We ran transition-state theory on optB88-vdW//r2SCAN+rVV10 on tetrakis(dimethylamido)hafnium adsorbed on a full inhibitor layer of HCOOH (bound by HCOOH + OH* → CHO2* + H2O; 4.1 per nm²), less one molecule per cell, on amorphous SiO2 film surface with an areal OH density of 4.1/nm² (A = 1.45 nm² per cell) (remark: not checked against measurements; one patch of a glass that a learned potential made; the slab has a lower form; with estimated vibrations) and found that its Arrhenius E_des for intact molecular desorption at 250 °C is 1.11 eV, its log10 of the molecular desorption rate constant in s⁻¹ at 150 °C is 9.0 and its log10 of the molecular desorption rate constant in s⁻¹ at 250 °C is 11.6.
We ran transition-state theory on ωB97M-V//r2SCAN+rVV10 on tricarbonyl(trimethylenemethane)ruthenium adsorbed on a full inhibitor layer of aniline (bound by aniline + OH* → C6H6N* + H2O; 2.3 per nm²) on hydroxylated (-111) surface of monoclinic ZrO2, with 4.5 bridging OH groups per nm² (A = 1.33 nm² per cell) (remark: not checked against measurements; with estimated vibrations) and found that its Arrhenius E_des for intact molecular desorption at 250 °C is 0.90 eV, its log10 of the molecular desorption rate constant in s⁻¹ at 150 °C is 6.7, its log10 of the molecular desorption rate constant in s⁻¹ at 250 °C is 8.8 and its log10 of the molecular desorption rate constant in s⁻¹ at 350 °C is 10.1.
We ran transition-state theory on r2SCAN+rVV10 on H2 adsorbed on a full inhibitor layer of iodoethane (bound by EtI + H* → C2H5* + HI; 4.5 per nm²) on amorphous Al2O3 with 7.2 OH per nm² (1.11 nm² cell) (remark: this method missed its lab check on layers' densities and losses; one patch of a glass that a learned potential made; the slab has a lower form) and found that its Arrhenius E_des for intact molecular desorption at 250 °C is 0.02 eV, its log10 of the frequency factor for molecular desorption in s⁻¹ at 250 °C is 13.2, its log10 of the molecular desorption rate constant in s⁻¹ at 150 °C is 12.9, its log10 of the molecular desorption rate constant in s⁻¹ at 250 °C is 13.0, its log10 of the molecular desorption rate constant in s⁻¹ at 350 °C is 13.0 and its log10 of the molecular desorption rate constant in s⁻¹ at 450 °C is 13.0.
We ran transition-state theory on optB88-vdW//r2SCAN+rVV10 on tricarbonyl(cycloheptatriene)molybdenum adsorbed on amorphous MoO3 with 4.1 × 10¹⁴ OH/cm² (model of Mo native oxide) (A = 1.46 nm² per cell) (remark: not checked against measurements; an electron probably moves on adsorption; one patch of a glass that a learned potential made) and found that its Arrhenius E_des for intact molecular desorption at 250 °C is 1.24 eV, its log10 of the molecular desorption rate constant in s⁻¹ at 150 °C is 3.4, its log10 of the molecular desorption rate constant in s⁻¹ at 250 °C is 6.3, its log10 of the molecular desorption rate constant in s⁻¹ at 350 °C is 8.2 and its log10 of the molecular desorption rate constant in s⁻¹ at 450 °C is 9.5.
When dimethylbis(methylcyclopentadienyl)hafnium adsorbed on a full inhibitor layer of butanethiol (bound by BuSH + OH* → C4H9S* + H2O; 3.3 per nm²), less one molecule per cell, on amorphous HfO2 film surface with an areal OH density of 6.7/nm² (A = 1.19 nm² per cell) is calculated with transition-state theory on HSE06-D3(BJ)//r2SCAN+rVV10 (remark: not checked against measurements; one patch of a glass that a learned potential made; with estimated vibrations), the Arrhenius E_des for intact molecular desorption at 250 °C is 0.88 eV, the log10 of the molecular desorption rate constant in s⁻¹ at 150 °C is 7.9, the log10 of the molecular desorption rate constant in s⁻¹ at 250 °C is 9.9 and the log10 of the molecular desorption rate constant in s⁻¹ at 350 °C is 11.3.
When HfCl4 adsorbed on a full inhibitor layer of acetylacetone (enol) (bound by Hacac + OH* → C5H7O2* + H2O; 2.5 per nm²) on disordered RuO2 layer on Ru(0001), with 3.8 OH per nm² (a model of ruthenium's native oxide) (1.57 nm² cell) is calculated with transition-state theory on rev-vdW-DF2//r2SCAN+rVV10 (remark: not checked against measurements; its electronic state is in doubt; one patch of a glass that a learned potential made; with estimated vibrations), the Arrhenius E_des for intact molecular desorption at 250 °C is 1.35 eV, the log10 of the molecular desorption rate constant in s⁻¹ at 150 °C is 2.6, the log10 of the molecular desorption rate constant in s⁻¹ at 250 °C is 5.7 and the log10 of the molecular desorption rate constant in s⁻¹ at 350 °C is 7.8.
We ran transition-state theory on optB88-vdW//r2SCAN+rVV10 on tricarbonyl(1,3-cyclohexadiene)ruthenium adsorbed on a full inhibitor layer of pyridine (bound by pyridine → pyridine*; 2.5 per nm²), less one molecule per cell, on bare Ru(0001) (1.57 nm² cell) (remark: not checked against measurements; with estimated vibrations) and found that its Arrhenius E_des for intact molecular desorption at 250 °C is 3.23 eV, its log10 of the molecular desorption rate constant in s⁻¹ at 150 °C is -17.6, its log10 of the molecular desorption rate constant in s⁻¹ at 250 °C is -10.2 and its log10 of the molecular desorption rate constant in s⁻¹ at 350 °C is -5.3.
We ran transition-state theory on HSE06-D3(BJ)//r2SCAN+rVV10 on acetic acid adsorbed on Cu2O(100) surface bearing 5.6 bridging OH groups per nm², representing the native oxide of copper (A = 1.43 nm² per cell) (remark: not checked against measurements) and found that its Arrhenius E_des for intact molecular desorption at 250 °C is 0.80 eV, its log10 of the molecular desorption rate constant in s⁻¹ at 150 °C is 7.8, its log10 of the molecular desorption rate constant in s⁻¹ at 250 °C is 9.6, its log10 of the molecular desorption rate constant in s⁻¹ at 350 °C is 10.8 and its log10 of the molecular desorption rate constant in s⁻¹ at 450 °C is 11.7.
We ran transition-state theory on optB88-vdW//r2SCAN+rVV10 on (cyclopentadienyl)tris(dimethylamido)hafnium adsorbed on a full inhibitor layer of pyridine (bound by pyridine → C5H4N* + ½ H2; 4.7 per nm²), less one molecule per cell, on bare W(110) (1.48 nm² cell) (remark: not checked against measurements; with estimated vibrations) and found that its Arrhenius E_des for intact molecular desorption at 250 °C is 1.02 eV, its log10 of the molecular desorption rate constant in s⁻¹ at 150 °C is 6.9, its log10 of the molecular desorption rate constant in s⁻¹ at 250 °C is 9.3 and its log10 of the molecular desorption rate constant in s⁻¹ at 350 °C is 10.8.
We ran transition-state theory on r2SCAN+rVV10 on Hf(NO3)4 adsorbed on a full inhibitor layer of acetic acid (bound by AcOH + NH2* → C2H3O2* + NH3; 4.3 per nm²), less one molecule per cell, on amorphous Si3N4 with 4.3×10¹⁴ cm⁻² NH2 and 4.3×10¹⁴ cm⁻² NH (A = 1.16 nm² per cell) (remark: not checked against measurements; one patch of a glass that a learned potential made; the slab has a lower form; with estimated vibrations) and found that its Arrhenius E_des for intact molecular desorption at 250 °C is 1.44 eV, its log10 of the frequency factor for molecular desorption in s⁻¹ at 250 °C is 20.4, its log10 of the molecular desorption rate constant in s⁻¹ at 150 °C is 3.2, its log10 of the molecular desorption rate constant in s⁻¹ at 250 °C is 6.5 and its log10 of the molecular desorption rate constant in s⁻¹ at 350 °C is 8.7.
We ran transition-state theory on r2SCAN+rVV10 on HfCl4 adsorbed on a full inhibitor layer of acetic acid (bound by AcOH → C2H3O2* + ½ H2; 6.7 per nm²) on bare Cu(111) surface (A = 1.48 nm² per cell) (remark: not checked against measurements; the inhibitors move aside, over an unknown barrier; with estimated vibrations) and found that its Arrhenius E_des for intact molecular desorption at 250 °C is 0.94 eV, its log10 of the frequency factor for molecular desorption in s⁻¹ at 250 °C is 16.0, its log10 of the molecular desorption rate constant in s⁻¹ at 150 °C is 4.7, its log10 of the molecular desorption rate constant in s⁻¹ at 250 °C is 6.9 and its log10 of the molecular desorption rate constant in s⁻¹ at 350 °C is 8.3.
When H2 adsorbed on a full inhibitor layer of hexafluoroacetylacetone (enol) (bound by Hhfac → C5HO2F6* + ½ H2; 2.6 per nm²) on bare Mo(110) surface (A = 1.54 nm² per cell) is calculated with transition-state theory on r2SCAN+rVV10 (remark: this method missed its lab check on layers' densities and losses), the Arrhenius E_des for intact molecular desorption at 250 °C is 0.42 eV, the log10 of the frequency factor for molecular desorption in s⁻¹ at 250 °C is 15.2, the log10 of the molecular desorption rate constant in s⁻¹ at 150 °C is 10.2, the log10 of the molecular desorption rate constant in s⁻¹ at 250 °C is 11.1, the log10 of the molecular desorption rate constant in s⁻¹ at 350 °C is 11.8 and the log10 of the molecular desorption rate constant in s⁻¹ at 450 °C is 12.2.
When butanethiol adsorbed on amorphous WO3 surface bearing 4.1 OH groups per square nanometer, a model of the native oxide on W metal (A = 1.46 nm² per cell) is calculated with transition-state theory on ωB97M-V//r2SCAN+rVV10 (remark: not checked against measurements; one patch of a glass that a learned potential made), the Arrhenius E_des for intact molecular desorption at 250 °C is 0.74 eV, the log10 of the molecular desorption rate constant in s⁻¹ at 150 °C is 8.4, the log10 of the molecular desorption rate constant in s⁻¹ at 250 °C is 10.1, the log10 of the molecular desorption rate constant in s⁻¹ at 350 °C is 11.3 and the log10 of the molecular desorption rate constant in s⁻¹ at 450 °C is 12.0.
When trichloro(cyclopentadienyl)hafnium adsorbed on NH2/NH3-terminated AlN(0001), with NH2 on 3/4 and NH3 on 1/4 of the topmost Al atoms (A = 1.00 nm² per cell) is calculated with transition-state theory on HSE06-D3(BJ)//r2SCAN+rVV10 (remark: not checked against measurements; the polar slab has an unscreened field), the Arrhenius E_des for intact molecular desorption at 250 °C is 0.63 eV, the log10 of the molecular desorption rate constant in s⁻¹ at 150 °C is 10.0, the log10 of the molecular desorption rate constant in s⁻¹ at 250 °C is 11.4, the log10 of the molecular desorption rate constant in s⁻¹ at 350 °C is 12.4 and the log10 of the molecular desorption rate constant in s⁻¹ at 450 °C is 13.0.
When HfCl4 adsorbed on a full inhibitor layer of trimethoxy(propyl)silane (bound by Si(nPr)(OMe)3 + H* → SiC5H13O2* + CH4O; 1.8 per nm²) on TiN(111), with a full layer of O in the places of the next N, and H on one O in three (1.62 nm² cell) is calculated with transition-state theory on optB88-vdW//r2SCAN+rVV10 (remark: not checked against measurements; with estimated vibrations), the Arrhenius E_des for intact molecular desorption at 250 °C is 0.65 eV, the log10 of the molecular desorption rate constant in s⁻¹ at 150 °C is 8.7, the log10 of the molecular desorption rate constant in s⁻¹ at 250 °C is 10.2 and the log10 of the molecular desorption rate constant in s⁻¹ at 350 °C is 11.2.
When HfCl4 adsorbed on a full inhibitor layer of butanethiol (bound by BuSH + OH* → C4H9S* + H2O; 2.7 per nm²) on amorphous TiO2 film surface with an areal OH density of 4.1/nm² (A = 1.46 nm² per cell) is calculated with transition-state theory on optB88-vdW//r2SCAN+rVV10 (remark: not checked against measurements; one patch of a glass that a learned potential made; with estimated vibrations), the Arrhenius E_des for intact molecular desorption at 250 °C is 1.88 eV, the log10 of the molecular desorption rate constant in s⁻¹ at 150 °C is -4.6, the log10 of the molecular desorption rate constant in s⁻¹ at 250 °C is -0.3 and the log10 of the molecular desorption rate constant in s⁻¹ at 350 °C is 2.6.